cubic RhSi in P2₁3, Clᵢ
functional: RPBE + defect scattering theory
remark: not checked against measurements; only the initial slope, as a whole at.% may add far less; may not be converged with the cell's size; a host atom left its site as it relaxed
Δρ0/c in the dilute limit: 620 μΩ cm per at.%

monoclinic CuAl in C2/m, W_Al, Al(4i) site with dNN = 2.50 Å (to Cu), cell angle β = 125°
functional: PBEsol + defect scattering theory
remark: not checked against measurements
isotropic average of the dilute-limit defect resistivity per at.%: 38.4 μΩ cm per at.%

orthorhombic NiSi in Pnma, Ti_Ni
functional: LAK + defect scattering theory
remark: not checked against measurements
isotropic average of the dilute-limit defect resistivity per at.%: 42.4 μΩ cm per at.%

cubic ScAl in Pm3̄m, Cl_Sc
functional: RPBE + defect scattering theory
remark: not checked against measurements; may depend on the cell's size
Δρ0/c in the dilute limit: 48.8 μΩ cm per at.%